Calculated properties

formula  space group  functional  remark  ΔH_mix relative to Pd3In (Pm-3m) and Mg3In (Pm-3m) [meV atom⁻¹]
Mg2PdIn  P4/mmm  r2SCAN-L  doubtful: the cell and its end members may not have kept one structure  -162.7